Computed values

| Compound | Space group | System | Theory | Remark | Highest zone-center phonon frequency [cm⁻¹] |
|---|---|---|---|---|---|
| CaCd2P2 | P-3m1 | - | PBEsol | without LO-TO splitting | 253 |
| hexagonal CoCu2Sn2 | P-6m2 | - | PBEsol | without LO-TO splitting | 266 |
| PtGe2 | Pnnm | -2% biaxial strain in the (001) plane | PET-OMAD-S (machine-learned potential) | without LO-TO splitting | 241 |
| trigonal BaSrCa2O2S2 | P3m1 | - | PBEsol | without LO-TO splitting | 549 |
| BaHfP2O8 | P-3m1 | - | PBEsol | without LO-TO splitting | 1187 |
| tetragonal BaBiO2I | I4mm | [100]–[001] shear strain: +6.75% | r2SCAN | without LO-TO splitting | 405 |
| hexagonal HfCuSn | P63mc | uniaxial strain ε = -1% along [1-100] | MACE-MPA-0 (machine-learned potential) | without LO-TO splitting | 212 |
| Cd2Zr3O8 | C2/m | - | SevenNet-0 (machine-learned potential) | without LO-TO splitting | 619 |
| tetragonal MgInBr2Cl | P4/mmm | uniaxial strain ε = +1% along [110] | HSE06 | without LO-TO splitting | 309 |
| Zr2N2O | I4/mmm | - | r2SCAN | without LO-TO splitting | 753 |
| Co2FeSi | Fm-3m | +2.25% biaxial strain in the (001) plane, other dimensions held | r2SCAN | without LO-TO splitting | 305 |
| tetragonal AuCd2AlSe4 | I-42m | - | HSE06 | without LO-TO splitting | 344 |